{"compound": "hexagonal AlN (10-10)/trigonal SiO2 (10-10) heterointerface, lattice match 2", "method": "r²SCAN+rVV10 with HSE06 band edges", "valence-band offset (AlN minus SiO2) [eV]": 1.92, "conduction-band offset (AlN minus SiO2) [eV]": -0.296}
{"compound": "hexagonal BN (0001)/cuprite Cu2O (110) heterointerface", "method": "r²SCAN+rVV10 with HSE06 band edges", "valence-band offset (BN minus Cu2O) [eV]": -2.41, "conduction-band offset (BN minus Cu2O) [eV]": 1.16}